First-principles data

Compound	Symmetry	Method	Vertex-corrected QSGW band gap [eV]	Vertex-corrected QSGW direct band gap [eV]	measured
Cs2GeI4	I4/mmm	QSGW with the vertex	1.58	1.58	-
3C-SiC	F-43m	QSGW with the vertex	2.80	6.13	band gap 2.39 eV (cubic, 300 K), smallest direct gap 6.0 eV (3C, 298 K)
Al2CS	I-42d	QSGW with the vertex	3.18	3.18	-